Simulation summary

formula & space group & system & method & result \\
\hline
hexagonal CaNiSi2 & P6_3/mmc, No. 194 & - & DFT (PBEsol) & D(E) averaged from about 0.2 eV below to about 0.2 eV above EF 0.322 states/eV per atom; GH 56.26 GPa; E_Hill 139.5 GPa; elastic stiffness coefficient c11 210.3 GPa; elastic stiffness coefficient c12 98.03 GPa; elastic stiffness coefficient c13 39.07 GPa \\
MgY2Rh2 & Immm & at 3 GPa & hybrid DFT (HSE06) & D(E) averaged from about 0.2 eV below to about 0.2 eV above EF 0.408 states/eV per atom \\